Compound & Symmetry & Functional & Result \\
\hline
Sr₂Ca₂Cu₃GaO₉ & #46 & r²SCAN & mean Bader effective charge Q_B of Sr 1.61 e; mean Bader effective charge Q_B of Ca 1.58 e; mean Bader effective charge Q_B of Cu 1.12 e; mean Bader effective charge Q_B of Ga 1.84 e; mean Bader effective charge Q_B of O -1.28 e \\
Ca₃Ga₄O₉ & #35 & r²SCAN & valence-band separation E_v1 − E_v2 0.01 eV \\
LaCu₄P₂ & #166 & r²SCAN & Re ε_r at 633 nm wavelength 8.0; ε″(633 nm) 20 \\
Hf2RhGe & P21/m & r²SCAN & Hf 5d orbital occupancy per atom 2.9; band center ε_5d − E_F of occupied Hf states -2.60 eV; Rh 4d orbital occupancy per atom 8.2; band center ε_4d − E_F of occupied Rh states -3.34 eV; Ge 4s orbital occupancy per atom 1.3; band center ε_4s − E_F of occupied Ge states -9.36 eV \\
CrMnRu₄Ga₂ & #123 & r²SCAN & mean Bader effective charge Q_B of Cr 0.93 e; mean Bader effective charge Q_B of Mn 0.73 e; mean Bader effective charge Q_B of Ru -0.62 e; mean Bader effective charge Q_B of Ga 0.40 e \\
WCrPt14 & P4/mmm & r²SCAN & 5d-projected local density of states at the Fermi level per eV per tungsten atom 0.78; 3d-projected local density of states at the Fermi level per eV per chromium atom 0.90; 5d-projected local density of states at the Fermi level per eV per platinum atom 0.89 \\
CoSi₃P₃ & #4 & r²SCAN & CBM effective mass 0.81 m₀ \\
Cu2HgSiSe3S & Cm & r²SCAN & EFG V_zz (S) 9.02 ×10²¹ V/m²; η_Q(S) 0.34; unsigned quadrupole coupling constant (QCC) of S 15.1 MHz; highest S NQR frequency 7.71 MHz \\